Computed values

When a Ba_Hf-S_O pair in monoclinic HfO₂ [P2₁/c] (charge -1, spin 1/2, on the O site with 3 Hf at a mean 2.08 Å, about C1 symmetry, nucleus: Hf with 7 O at 2.05 to 2.24 Å and 1 S at 2.71 Å, 2.71 Å from the atom with the most spin) is calculated with PBEsol on HSE06 geometries (remark: this charge is never the stable one; the isotropic part lacks core polarization), the ¹⁷⁷Hf isotropic hyperfine parameter a_iso is -9.52 MHz and the ¹⁷⁷Hf anisotropic hyperfine parameter b (A∥ = a + 2b) is 0.25 MHz.